Computed values

HSE06 predicts that Sr2HfTiO6 [P4/mmm, tetragonal] (at 10 GPa) has a lattice parameter a of 3.954 Å, a lattice constant c of 7.841 Å, a volumetric mass density of 6.741 g/cc, an average nearest-neighbor distance of 2.098 Å, a min. Sr–1NN distance of 2.724 Å and a longest Sr–X distance (X = first-shell neighbor) of 2.845 Å.

HSE06+D3 predicts that carbon dioxide [P4_2/mnm, tetragonal] (at 4 GPa) has a lattice parameter a of 3.973 Å, a lattice constant c of 4.489 Å, a volumetric mass density of 2.063 g/cc and an average nearest-neighbor distance of 1.160 Å. Experimentally, CO2 (cubic, Pa-3) at ambient pressure has a density of 1.56 g/cm³ (194 K).